Simulation summary

compound  symmetry  case  functional  remark  result
pristine TiN (100) facet  -  Hf atom (in C9H17HfN2; bonded to 2 N and 5 C, and to N of the surface) of the adsorbed product of the step HfCp(NMe2)3 → Hf(C5H5)(NMe2)2* + NMe2*, coverage 0.86 per nm²  r2SCAN+rVV10  the program warned about the relaxation's electronic state; the product may have lower forms  bond length Hf-N 2.17 Å; shortest bond length Hf-C 2.47 Å; longest bond length Hf-C 2.56 Å; bond length Hf-N (to the surface) 2.10 Å; height above the adsorbate-free surface's top heavy atom 2.2 Å
the gas-phase reaction Ta2Cl10 → 2 TaCl5  -  -  RPBE//PBE0-D3(BJ)  not checked against measurements  dissociation enthalpy at 298 K -26.8 kJ/mol
TiC  Fm-3m, #225  migration of the Co interstitial  HSE06 on r2SCAN geometries  not checked against measurements; a hybrid on so coarse a k-mesh is unreliable in a metal  migration barrier (in all three dimensions) 1.70 eV
amorphous ternary oxide containing gallium and zinc in a mole ratio of 1 to 2  -  Zn atom (neighbours O at 1.87, 1.89 and 1.97 Å; nearest metal Zn at 2.87 Å; 1.81 Å from the defect) at an O vacancy (charge +1; the missing O was bonded to 1 Ga and 3 Zn; nearest metals Ga at 1.7 Å, Zn at 1.8 Å, Zn at 2.6 Å, Zn at 2.6 Å and Zn at 3.5 Å)  DFT-r2SCAN  a learned potential made the glass; this form is never the stable one in HSE06  net s spin on the atom (in its PAW sphere) 0.009 electrons; net p spin on the atom (in its PAW sphere) 0.026 electrons; net d spin on the atom (in its PAW sphere) 0.021 electrons
Cl-terminated (-111) surface of monoclinic HfO2 with 9.2 Cl atoms per nm²  -  ligand transfer Cl* + CH3COOH → CH3COO* + HCl, which hands CH3COO to a top Hf atom (originally bonded to 4 O and 3 Cl), 1.31 nm² cell  rev-vdW-DF2//r2SCAN+rVV10  r2SCAN+rVV10 missed its lab check on barriers; a far lower form of the product probably exists; includes the strain of a crowded layer  reverse barrier (from the adsorbed products) 0.79 eV
amorphous In-Ga-Zn oxide (In:Ga:Zn = 2:1:1)  -  Ga atom (bonded to 4 O; 3.46 Å from the defect) at an O vacancy holding one H (charge +1; as H on metal; the missing O was bonded to 2 In and 2 Zn; nearest metals Zn at 1.8 Å, Zn at 2.0 Å, In at 2.3 Å, In at 2.6 Å and Ga at 3.4 Å)  LAK on r2SCAN geometries  such values missed their lab check; a learned potential made the glass  quadrupole coupling C_Q of ⁷¹Ga 18.5 MHz
gas-phase reaction Ta(CF3)F4⁻ → TaF4 + CF3⁻  -  -  ωB97M-V//ωB97X-D3(BJ)  not checked against measurements  dissociation energy at 0 K 2.78 eV
4H-SiC(0001), with one F on each top Si atom  -  etch step (*C)3SiF + HF(g) → (*C)2SiF2 + *CH (HF breaking the Si-C back bond), 0.98 nm² cell  transition-state theory on rev-vdW-DF2//r2SCAN+rVV10  r2SCAN+rVV10 missed its lab check on barriers; on the hexagonally stacked one of this polytype's two terraces  log10 of the rate of crossing the barrier in s⁻¹ (from the gas at 1 Torr, per free site, 25 °C) -39.8; log10 of the rate of crossing the barrier in s⁻¹ (from the gas at 1 Torr, per free site, 250 °C) -21.8; log10 of the rate of crossing the barrier in s⁻¹ (from the gas at 1 Torr, per free site, 600 °C) -12.1
gas-phase dissociation C5Me5H⁺ → C5Me5⁺ + H  -  parent molecule: pentamethylcyclopentadiene  ωB97M-V//ωB97X-D3(BJ)  not checked against measurements  dissociation energy at 0 K 3.12 eV
atomic Co adsorbed on Co/Si-terminated CoSi(100) precovered with 6.8 SiCl per nm²  -  1.17 nm² cell  rev-vdW-DF2  the layer has a lower arrangement that the search missed  shortest bond from adsorbate Co to surface Si 2.21 Å; shortest bond from adsorbate Co to surface Co 2.62 Å
H3PO4-induced splitting of the Si–N bond in a water-solvated silicon nitride cluster (Si(NH2)3-NHSi(NH2)3)  -  3 further explicit waters, etchant at 1 mol/L, associative path  ωB97M-V/C-PCM//B3LYP-D4  this method missed its lab check  Gibbs energy of the reactant complex relative to the separated reactants (25 °C) -3.4 kJ/mol; Gibbs energy of the first transition state relative to the separated reactants (Si-O forms, 25 °C) 14.7 kJ/mol; Gibbs energy of the first intermediate relative to the separated reactants (adduct, 25 °C) -49.6 kJ/mol; Gibbs energy of the second transition state relative to the separated reactants (H transfer, 25 °C) -2.8 kJ/mol; Gibbs energy of the second intermediate relative to the separated reactants (adduct, 25 °C) -27.9 kJ/mol; Gibbs energy of the third transition state relative to the separated reactants (Si-N breaks, 25 °C) -23.8 kJ/mol
CCCH2CH(O)CC* fragmentation step giving CCCH2CHO* + C2* on an W(110) slab  -  -  rev-vdW-DF2  not checked against measurements  reaction energy (each species adsorbed separately) -0.25 eV